Simulation summary

With PET-OMAD-S (machine-learned potential), we obtain for ordered In0.8Ga0.2P0.6As0.4 (Imm2) a B0 of 62 GPa. With MACE-MPA-0 (machine-learned potential), we obtain for substitutional Li (LiFe) in bcc Fe (1-in-32 replacement) a ΔE_sub of 1.01 eV. Calculations on a (110) film of Ta8Zn (about 14 Å thick, with Ti for the outermost Ta) with PBEsol+DMFT yield a largest persistent d-electron local moment in the paramagnet of 0.513 μ_B, a maximum equal-time d-shell moment of 1.764 μ_B and a mass enhancement m*/m of 1.267. With DFT-r2SCAN, we obtain for a Pb-for-Al substitution (PbAl) in Al2Cu9Ga (P4/mmm) (1-in-8 replacement) a unit-cell edge length a of 3.685 angstrom, a c-axis lattice parameter of 10.90 angstrom, an avg. dopant–NN distance (12 neighbors) of 2.700 angstrom and a volume change per atom of 2.005 %. Calculations on Co2Ta (Fd-3m) with r2SCAN-L yield an electronic DOS in a window of about ±0.4 eV centered on the Fermi energy of 1.355 states/eV per atom, a spin polarisation in the vicinity of the Fermi level of -15.34 % and a largest local spin magnetic moment μ_spin of 0.361 μ_B. Calculations on the Co4CuPt5(110) surface (P4/mmm) (7.6 Å thick) with r2SCAN+rVV10 yield a vacuum work function of 5.15 eV. With DFT-r2SCAN, we obtain for Lu5Si3 (P6_3/mcm) an electronic DOS in a window of about ±0.4 eV centered on the Fermi energy of 0.469 states/eV per atom. With PET-OMat-S (machine-learned potential), we obtain for a Ta-for-In substitution (TaIn) in chalcopyrite CuInS2 (1-in-8 replacement) a ΔE_sub of 0.98 eV. With DFT-r2SCAN, we obtain for an As-for-C substitution (AsC) (site 2 of 2) in K2HN3C3O3 (Cmcm) (1-in-6 replacement) a net spin magnetic moment per cell of 1 μ_B and a largest local spin magnetic moment μ_spin of 0.199 μ_B. With DFT (LDA), we obtain for a neutral Ir vacancy defect (VIr) (site 1 of 2) in Al16Ir7Ti6 (Fm-3m) (29-atom supercell, referenced to the pure elements) (remark: doubtful: it includes the strain energy of another functional's geometry) an energy of formation of 3.02 eV. With WC, we obtain for Si6Sr (Cmcm) an electronic DOS in a window of about ±0.4 eV centered on the Fermi energy of 0.305 states/eV per atom. With r2SCAN+SOC, we obtain for Hf substituting for Y in CrB-type YSi (Cmcm) (1 in 16) (remark: doubtful: it includes the strain energy of another functional's geometry) a ΔE_sub of 0.70 eV.